Simulation summary

With binary-encounter-Bethe (BEB) theory on G0W0 levels//ωB97X-D3(BJ), we obtain for gaseous ZnCl(StBu) (name: (tert-butanethiolato)chlorozinc) (remark: not checked against measurements) a position of the maximum in the electron ionisation cross-section of 72 eV.
With binary-encounter-Bethe (BEB) theory on G0W0 levels//ωB97X-D3(BJ), we obtain for gaseous c-Si5H10 (name: cyclopentasilane) (remark: not checked against measurements) a position of the maximum in the electron ionisation cross-section of 55 eV.
Calculations on gaseous AcOtBu (name: tert-butyl acetate) with binary-encounter-Bethe (BEB) theory on G0W0 levels//ωB97X-D3(BJ) (remark: not checked against measurements) yield a position of the maximum in the electron ionisation cross-section of 80 eV.
Calculations on gaseous GeCl4(PMe3) (name: tetrachloro(trimethylphosphine)germanium) with binary-encounter-Bethe (BEB) theory on G0W0 levels//ωB97X-D3(BJ) (remark: not checked against measurements) yield a position of the maximum in the electron ionisation cross-section of 67 eV.
Calculations on gaseous Si(vinyl) (name: vinylsilicon) with binary-encounter-Bethe (BEB) theory on G0W0 levels//ωB97X-D3(BJ) (remark: not checked against measurements) yield a position of the maximum in the electron ionisation cross-section of 60 eV.
With binary-encounter-Bethe (BEB) theory on G0W0 levels//ωB97X-D3(BJ), we obtain for gaseous SiF3(SH) (name: trifluoro(sulfanyl)silane) (remark: not checked against measurements) a position of the maximum in the electron ionisation cross-section of 92 eV.
Calculations on gaseous InCl(OtBu) (name: (tert-butoxo)chloroindium) with binary-encounter-Bethe (BEB) theory on G0W0 levels//ωB97X-D3(BJ) (remark: not checked against measurements) yield a position of the maximum in the electron ionisation cross-section of 75 eV.
Calculations on gaseous H2O (name: water) with binary-encounter-Bethe (BEB) theory on G0W0 levels//ωB97X-D3(BJ) (remark: not checked against measurements) yield a position of the maximum in the electron ionisation cross-section of 94 eV.
Calculations on gaseous SnH2(thf) (name: dihydrido(tetrahydrofuran)tin) with binary-encounter-Bethe (BEB) theory on G0W0 levels//ωB97X-D3(BJ) (remark: not checked against measurements) yield a position of the maximum in the electron ionisation cross-section of 66 eV.